Calculated properties

HSE06 on r²SCAN geometries gives a Zn atom (bonded to 4 O; 3.82 Å from the defect) at an O vacancy with one H 4.2 Å away (charge -1; as H on metal; the missing O was bonded to 1 Ga and 3 Zn; the metals nearest to the vacant site are Zn at 1.4 Å, Zn at 1.4 Å, Zn at 1.6 Å, Zn at 3.4 Å and Zn at 3.4 Å) in amorphous InGaZnO_x (In/Ga/Zn molar ratio 1/3/6) (remark: such values missed their lab check; a learned potential made the glass; metals trap two of the electrons, and in HSE06 such forms are almost never as stable as charge +1) a C_Q(⁶⁷Zn) of -16.5 MHz.

ωB97X-D3(BJ) predicts that the reactant complex (RC) of the silylation AlF3(g) + Si2Cl6(g) → Al(SiCl3)F2(g) + SiCl3F(g) (singlet) has a length of the Al–F bond that is cleaved in the reaction of 1.67 angstrom, a Mayer bond order of the Al–F bond broken in the reaction of 0.96, an interatomic distance for the Si–Si bond that undergoes cleavage of 2.33 angstrom, a Mayer bond index of the scissile Si–Si bond of 0.89, an Al–Si separation for the bond created by the reaction of 3.44 angstrom and an aluminum-silicon bond order from Mayer analysis for the bond that the reaction forms of 0.00.